DFT results

N substituting for O (3-fold site) in ZrO2 (Pca21) (1 in 16) was studied in HSE06@PBE (remark: doubtful), where its calculated largest gap near EF equals 2.618 eV. Measurements on ZrO2 (phase not stated) find a band gap of 5.8 eV (gate oxide).

A sheet of ZrSn2PtSe8 (P2/m) (1 layer) was studied in PBEsol, where its ionization energy equals 5.80 eV.

A (110) film of VPtSi (slab thickness of about 8 Å, indexed in the ordered cell, Si atoms nearest the surface replaced with Pb) was studied in RPBE, where its electron affinity χ equals 4.21 eV.

Within PBE, the tetragonal RhNiAl₂ (1 1 0) surface (#123) (t_film = 8.4 Å) is found to have a vacuum work function of 4.76 eV.

monoclinic ZnSiPAs (#9) was studied in PBEsol, where its conduction-band effective mass equals 0.34 m₀.

monoclinic BaSrPb₂ (#6) was studied in PBE, where its calculated band gap equals 0.00 eV.

Within PBE+D3(BJ), a neutral missing Sb atom (next to 3 Se and 3 Te) in monoclinic Sb₄SeTe₅ (#12) (supercell size: 30 atoms, reference: pure elements) is found to have an E_f of 1.91 eV.

triclinic BaCdAs₂O₇ (#2) was studied in PBEsol, where its formation enthalpy equals -1.73 eV atom⁻¹.

KMgNiO6I (P312) was studied in PBEsol, where its magnetization M equals 0.20 μB per atom.

Within PBEsol, a Ge dopant on a Ga site in tetragonal GaNO₄ (#82) (1 out of 4) is found to have an energy of substitution of 1.37 eV.

Within PBEsol, CuAu-ordered InGaP₂ is found to have a calculated largest gap near EF of 0.665 eV and a calculated occupied-unoccupied gap of 0.665 eV. Experimentally, Ga0.5In0.5P (alloy, F-43m) has a band gap of 1.92 eV (298 K, totally disordered alloy, near 1:1 Ga:In).

Within PBEsol, a neutral missing Ag atom in tetragonal silver gallium sulfide (32-site supercell) is found to have an average outward displacement of the defect's nearest neighbors of -0.153 Å and a maximum host-atom displacement Δr_max of 0.168 Å.

Within PBEsol, a neutral S interstitial in HfZr2SnS8 (C2/m) (24-atom cell, from the pure elements) (remark: doubtful: it includes the strain energy of another functional's geometry) is found to have an E_f of 0.07 eV.

Within PBE0@PBE, the orthorhombic HfMoO₅ (1 0 0) surface (#31) (t_film = 7.7 Å) is found to have an electron affinity χ of 4.07 eV.

A neutral Si-on-Pt antisite defect in orthorhombic PtNiSi₂ (#31) (32-site supercell) was studied in PBE, where its density of states N(E) averaged over approximately EF ± 0.4 eV equals 0.351 states/eV per atom.

Within PBE, monoclinic HfV₂TiO₈ (#6) is found to have a magnetization M of 0.17 μB per atom.